Simulation summary

- tetragonal ThRu2Ge2(100) slab (I4/mmm), 6.4 Å film: r2SCAN+D3(BJ)+SOC (remark: doubtful: it includes the strain energy of another functional's geometry) surface energy 2.33 J/m²
- monoclinic AuSe(010) slab (C2/m), 7.5 Å film: revPBE (remark: doubtful: it includes the strain energy of another functional's geometry) surface energy 0.68 J/m²
- rutile HfO2(110) slab (P42/mnm), 10.4 Å film: MACE-MPA-0 (machine-learned potential) surface energy 1.00 J/m²
- L11 NiCu (R-3m), (11-20) surface, 3.7 Å film: DFT-LDA (remark: doubtful: it includes the strain energy of another functional's geometry) surface energy 2.61 J/m²
- Si2CGe (P3m1), (11-20) surface, 5.2 Å film: GGA-PBE surface energy 0.53 J/m²
- orthorhombic Nb2AsP(010) slab (Imm2), 5.1 Å film: CHGNet 0.3.0 (machine-learned potential) surface energy 1.55 J/m²
- tetragonal NbN(110) slab (I41md), 5.1 Å film: TPSS (remark: doubtful: it includes the strain energy of another functional's geometry) surface energy 2.95 J/m²
- ZrTiC2 (R-3m), (11-20) surface, 8.0 Å film: r2SCAN meta-GGA (remark: doubtful: it includes the strain energy of another functional's geometry) surface energy 3.48 J/m²
- trigonal BeMgO2(11-20) slab (P3m1), 4.5 Å film: DFT-LDA (remark: doubtful: it includes the strain energy of another functional's geometry) surface energy 1.08 J/m²
- tetragonal V3B2(100) slab (P4/mbm), 5.7 Å film: GGA-PBE surface energy 3.92 J/m²
- w-InN(11-20) slab, 7.1 Å film: GGA-PBEsol (remark: doubtful: it includes the strain energy of another functional's geometry) surface energy 1.38 J/m²
- tetragonal PbSn4SeTe4(100) slab (I4mm), 4.5 Å film: PET-MAD-S 1.6 (machine-learned potential) surface energy 0.17 J/m²
- AuGa (Pnma), (001) surface, 12.7 Å film: rVV10 (remark: doubtful: it includes the strain energy of another functional's geometry) surface energy 0.99 J/m²
- trigonal CaAlAs(11-20) slab (P3m1), 7.9 Å film: GGA-PBEsol surface energy 0.73 J/m²
- CuBi (P63/mmc), (10-10) surface, 3.8 Å film: CHGNet 0.3.0 (machine-learned potential) surface energy 0.39 J/m²
- orthorhombic W3MoSi8(010) slab (Cmmm), 11.8 Å film: r2SCAN meta-GGA (remark: doubtful: it includes the strain energy of another functional's geometry) surface energy 2.60 J/m²
- monoclinic NaBS2(010) slab (P21/c), 8.2 Å film: GGA-PBEsol surface energy 0.42 J/m²
- tetragonal ZrO2(100) slab, 9.1 Å film: r2SCAN meta-GGA (remark: doubtful: it includes the strain energy of another functional's geometry) surface energy 1.63 J/m²; vs experiment: ZrO2 (tetragonal, P42/nmc): mean surface energy = 0.9 J/m² (nanostructure, surface enthalpy, nanocrystalline samples, area from XRD crystallite size, oxide melt solution calorimetry)
- orthorhombic MnFePdNi(100) slab (Ama2), 8.6 Å film: PET-OMat-S (machine-learned potential) surface energy 1.58 J/m²
- orthorhombic ZrTiSi2(100) slab (Pmn21), 7.4 Å film: GGA-PBE (remark: doubtful: it includes the strain energy of another functional's geometry) surface energy 1.84 J/m²
- corundum-type In2O3(0001) slab (R-3c), 4.8 Å film: DFT-LDA surface energy 1.52 J/m²
- trigonal Al2NP(11-20) slab (P3m1), 6.9 Å film: LAK (remark: doubtful: it includes the strain energy of another functional's geometry) surface energy 0.42 J/m²
- trigonal WAlN2(11-20) slab (P3m1), 9.0 Å film: GGA-PBE surface energy 1.22 J/m²
- Pb5Se2Te3 (C2/m), (010) surface, 6.3 Å film: SevenNet-0 (machine-learned potential) surface energy 0.09 J/m²
- tetragonal Sr2HfTiO6(100) slab (I4/m), 11.3 Å film: GGA-PBE surface energy 1.00 J/m²
- alpha-CsCl(110) slab, 8.6 Å film: WC (remark: doubtful: it includes the strain energy of another functional's geometry) surface energy 0.16 J/m²
- Al2AsSb (R3m), (11-20) surface, 4.2 Å film: PBEsol+D3(BJ) (remark: doubtful: it includes the strain energy of another functional's geometry) surface energy 0.76 J/m²
- scheelite-type HfGeO4(001) slab, 7.8 Å film: SevenNet-0 (machine-learned potential) surface energy 0.91 J/m²
- tetragonal RhCoAl2(110) slab (P4/mmm), 6.2 Å film: GGA-PBE surface energy 1.98 J/m²
- ScAu2In (Fm-3m), (110) surface, 9.5 Å film: PET-MAD-S 1.6 (machine-learned potential) surface energy 1.03 J/m²
- CaGa2As2 (R-3m), (11-20) surface, 8.1 Å film: rev-vdW-DF2 (remark: doubtful: it includes the strain energy of another functional's geometry) surface energy 0.84 J/m²
- monoclinic Al4GeO8(001) slab (C2/m), 15.2 Å film: r2SCAN meta-GGA (remark: doubtful: it includes the strain energy of another functional's geometry) surface energy 1.74 J/m²